Computed values

## AuCu5Sn6 [P-3m1], -3% biaxial strain in the (10-10) plane
PBEsol results
c: 14.77 angstrom
volumetric mass density: 9.210 g cm⁻³
⟨dNN⟩: 2.553 angstrom
min. Cu–1NN distance: 2.396 angstrom
largest Cu–ligand distance in the first coordination shell: 2.701 angstrom
(10-10) out-of-plane strain: 3.205 %

## alpha-Si3N4 [P31c], -1% biaxial strain in the (0001) plane
GFN1-xTB (tight binding) results
electron effective mass: 0.94 m₀
experiment: Si3N4 (amorphous): electron mass 0.5 m_e (film, approximate value)

## HgCd2S2Se [P3m1]
PBE results
volumetric mass density: 5.698 g cm⁻³
⟨dNN⟩: 2.600 angstrom
a-axis lattice constant: 4.272 angstrom
c: 10.48 angstrom
average distance from the Hg site to its 4 nearest neighbors: 2.652 angstrom

## α-cesium lead iodide, at p = 1 GPa
HSE06@PBE results
theoretical energy gap: 1.5 eV

## potassium tantalate (KTaO3) [Cmcm, no. 63]
r²SCAN results
relative energy vs. the Pnma polymorph: -14.27 meV atom⁻¹

## InGa3Te2Se2 [P3m1, no. 156]
PBE+D3(BJ) results
C44: 11.23 GPa
ν (Hill average): 0.251

## WMoN2 [Imm2, no. 44]
PBEsol results
remark: doubtful: it includes the strain energy of another functional's geometry
E − E(P-6m2 order, 25% unlike pairs): 2.745 meV atom⁻¹

## HfOs [Pm-3m, no. 221]
PBEsol results
volumetric mass density: 18.33 g cm⁻³
⟨dNN⟩: 2.789 angstrom
a-axis lattice constant: 3.221 angstrom
average distance from the Os site to its 8 nearest neighbors: 2.789 angstrom
experiment: a = 3.239 Å (CsCl type)

## cubic barium titanate, +0.75% (110) biaxial strain
PBEsol results
theoretical minimum direct energy gap: 1.783 eV
experiment: unstrained BaTiO3 (Pm-3m): band gap 3.41 eV (thermal gap from high-temperature equilibrium conductivity (above 600 C), conductivity minimum vs PO2)

## In3Cu3Sn2 [Pmm2], on the lattice of Ag3Cu3Sn2
PBEsol results
⟨dNN⟩: 2.670 angstrom
average distance from the In site to its 12 nearest neighbors: 2.851 angstrom

## B1 sodium bromide
GW (G₀W₀@PBE) results
theoretical energy gap: 6.7 eV
experiment: band gap 7.7 eV (single crystal)

## HfTi3N4 [P4/mmm], +1% biaxial strain in the (001) plane, other dimensions held
SevenNet-0 (machine-learned potential) results
strain energy Es: 4.758 meV atom⁻¹
mean in-plane stress σ∥ (positive = tensile): 7.258 GPa